Computed values

crystal & space group & system & method & ionization energy [eV] \\
\hline
AgCoF$_{3}$ & R-3c & (10-14) surface plane, top layer F, then AgCoF, from the bulk band edges & HSE06 & 7.10 \\